Calculated properties

Calculations on the gas-phase dissociation HfCl(OEt)⁺ → Hf(OEt) + Cl⁺ with ωB97M-V//ωB97X-D3(BJ) (remark: not checked against measurements) yield a dissociation energy at 0 K of 11.35 eV.

With RPBE ΔSCF on r2SCAN+rVV10 geometries, we obtain for a Hf atom (bonded to 4 Cl, and to 3 Rh of the surface) of intact adsorbed HfCl4 on bare Rh(111) slab (coverage 1.01 per nm²) (remark: not checked against measurements; less sure for a transition metal in a compound) a core-level Hf 4f7/2 binding-energy shift (relative to Hf bonded to 4 Cl in gaseous HfCl4, after adding the adsorbate-free surface's work function) of -3.46 eV.